Computed values

ordered Cd0.8Hg0.2O (I4/m)
functional: PBEsol
DOS near EF (about ±0.2 eV): 0.170 states/eV per atom

Hf4IrRhCo2 (Amm2)
functional: HISS
DOS near EF (about ±0.2 eV): 0.297 states/eV per atom

Y2Cu2Cd (Immm), on the lattice of La2Cu2Cd
functional: PBEsol
DOS near EF (about ±0.2 eV): 0.781 states/eV per atom

C15 TiCr2, +2.4% strain applied along the [111] axis
functional: HSE06
remark: doubtful: the k-mesh, or the interpolation on it, may be too coarse
DOS near EF (about ±0.2 eV): 0.336 states/eV per atom

SrPd5Ga2 (Immm), -2.4% biaxial strain in the (100) plane
functional: SOGGA11
DOS near EF (about ±0.2 eV): 0.285 states/eV per atom

Y2NiAl4Ge2 (I4/mmm)
functional: WC
remark: doubtful
DOS near EF (about ±0.2 eV): 0.361 states/eV per atom

Ru2Al3 (I4/mmm), under biaxial strain of -1.5% in the (001) plane, other dimensions fixed
functional: r2SCAN
DOS near EF (about ±0.2 eV): 0.238 states/eV per atom
total energy per atom referenced to zero strain: 9.854 meV per atom
mean in-plane stress σ∥ (positive = tensile): -7.834 GPa

WFeNi6 (P4/mmm), external pressure of 10 GPa
functional: r2SCAN
DOS near EF (about ±0.2 eV): 0.882 states/eV per atom
electron spin polarization in an energy window around EF: -10.81 %
maximum local spin moment: 3.228 Bohr magnetons

GdH3 (P63/mmc), +2% biaxial strain in the (0001) plane
functional: HSE06
DOS near EF (about ±0.2 eV): 0.013 states/eV per atom
maximum local spin moment: 6.864 Bohr magnetons

CoIr2Pd2 (I4/mmm)
functional: optPBE-vdW
DOS near EF (about ±0.2 eV): 1.552 states/eV per atom
electron spin polarization in an energy window around EF: -6.94 %
maximum local spin moment: 0.879 Bohr magnetons

HfMnSb (P4/nmm), lattice parameters set to TiMnSb values
functional: r2SCAN
DOS near EF (about ±0.2 eV): 0.532 states/eV per atom

HfTi3CrC5 (R3m), under biaxial strain of -2.25% in the (0001) plane
functional: PBEsol
DOS near EF (about ±0.2 eV): 0.268 states/eV per atom
total energy per atom referenced to zero strain: 18.31 meV per atom
mean in-plane stress σ∥ (positive = tensile): -13.25 GPa

Pd3Si (Pm-3m), lattice parameters set to Ni3Si values
functional: LDA
DOS near EF (about ±0.2 eV): 0.249 states/eV per atom
⟨vF⟩: 3.406 10⁵ m/s

Cu2GeS3 (copper germanium sulfide) (Imm2), under biaxial strain of +1.5% in the (100) plane
functional: PBEsol
DOS near EF (about ±0.2 eV): 0.086 states/eV per atom
total energy per atom referenced to zero strain: 3.266 meV per atom
mean in-plane stress σ∥ (positive = tensile): 2.021 GPa

CaLaPt2Si4 (Amm2), on the lattice of CaLaNi2Si4
functional: HSE12
DOS near EF (about ±0.2 eV): 0.259 states/eV per atom

Au3Sn (I4/mmm)
functional: WC
DOS near EF (about ±0.2 eV): 0.273 states/eV per atom
⟨vF⟩: 9.131 10⁵ m/s

Sc4BiS3 (I4/mmm), +2% uniaxial strain along [110], other dimensions held
functional: LDA
DOS near EF (about ±0.2 eV): 0.516 states/eV per atom

Ga (Fm-3m)
functional: WC
DOS near EF (about ±0.2 eV): 0.399 states/eV per atom
⟨vF⟩: 15.86 10⁵ m/s
relative total energy (Pa-3 phase taken as zero): -27.33 meV per atom

rhombohedral bismuth (R-3m), +1.5% strain applied along the [11-20] axis
functional: HSE12s
remark: doubtful: the k-mesh, or the interpolation on it, may be too coarse
DOS near EF (about ±0.2 eV): 0.050 states/eV per atom

TiNiSi4 (F222)
functional: PBEsol
DOS near EF (about ±0.2 eV): 0.590 states/eV per atom

CrPt5 (P4/mmm), under biaxial strain of +1% in the (001) plane, other dimensions fixed
functional: WC
DOS near EF (about ±0.2 eV): 1.265 states/eV per atom
electron spin polarization in an energy window around EF: 5.62 %

Ta2CoZn (P4/mmm)
functional: r2SCAN
DOS near EF (about ±0.2 eV): 0.738 states/eV per atom
⟨vF⟩: 3.442 10⁵ m/s

MgCeNi2P2 (P-3m1)
functional: HSE12s
DOS near EF (about ±0.2 eV): 0.120 states/eV per atom

IrSn2 (Fm-3m), +0.8% biaxial strain in the (001) plane
functional: HSEsol
DOS near EF (about ±0.2 eV): 0.358 states/eV per atom
⟨vF⟩: 8.746 10⁵ m/s

Zr2W3Cr (R-3m)
functional: r2SCAN
DOS near EF (about ±0.2 eV): 0.464 states/eV per atom

In2S2Te (R3m), -2.25% uniaxial strain along [0001]
functional: r2SCAN+D3(BJ)
DOS near EF (about ±0.2 eV): 0.222 states/eV per atom
total energy per atom referenced to zero strain: 1.326 meV per atom
longitudinal stress in uniaxial tension (+) or compression (−): -0.816 GPa

Ni2AuAgSb4 (P2/m)
functional: r2SCAN+rVV10
DOS near EF (about ±0.2 eV): 0.350 states/eV per atom

NbZrW2C4 (P2/m), lattice parameters set to HfZrW2C4 values
functional: HSE06
DOS near EF (about ±0.2 eV): 0.289 states/eV per atom

BaIrSn (P4/nmm)
functional: PBEsol
DOS near EF (about ±0.2 eV): 0.662 states/eV per atom

Ni4TiSi3 (Cmm2)
functional: HSE06
DOS near EF (about ±0.2 eV): 0.231 states/eV per atom

Pt (Fm-3m)
functional: PBEsol
DOS near EF (about ±0.2 eV): 1.792 states/eV per atom
⟨vF⟩: 4.311 10⁵ m/s
GH: 68.08 GPa
Hill-averaged Young's modulus: 189.4 GPa
elastic modulus C11: 360.8 GPa
elastic modulus C12: 255.3 GPa
experiment: shear modulus 62 GPa, Young's modulus 170 GPa (fcc), C11 347 GPa (cubic, single crystal, 298 K), C12 250.7 GPa (single crystal, 300 K)

Co2AuSn4 (R-3m), at 2.5 GPa
functional: PBEsol
DOS near EF (about ±0.2 eV): 0.489 states/eV per atom